HSE run on CdZn2STe2 (space group Imm2), Br substituting for S, 1 in 5 (remark: doubtful: it includes the strain energy of another functional's geometry) finished: energy of substitution = 1.2 eV
r²SCAN run on Ca3Zn2As4 (space group C2/m), Ga substituting for Zn, 1 in 8 finished: cell parameter a = 15.39 Å, b-axis lattice constant = 4.178 Å, c = 6.755 Å, average bond length at the dopant site (4 nearest neighbors) = 2.525 Å, ΔV_atom/V_atom = 0.130 %